{"compound": "HfZrPt₂Pd₄", "space_group": "P4/mmm, tetragonal", "method": "TM", "remark": "doubtful: it includes the strain energy of another functional's geometry", "formation energy per atom [eV atom⁻¹]": -0.91}
{"compound": "SnPbAs₂", "space_group": "R3m, rhombohedral", "system": "lattice parameters set to SnSbAs₂ values", "method": "rVV10", "mean density of states in a window of roughly ±0.2 eV centred on EF [states/eV per atom]": 0.530, "avg. Fermi velocity vF [10⁵ m/s]": 6.463}
{"compound": "Sr₂CdSeO₆", "space_group": "Fm3̄m, cubic", "method": "PBEsol", "formation energy per atom [eV atom⁻¹]": -1.78}
{"compound": "Au₄InSb₃", "space_group": "Cmmm, orthorhombic", "method": "r²SCAN", "V/N [A^3/atom]": 23.0}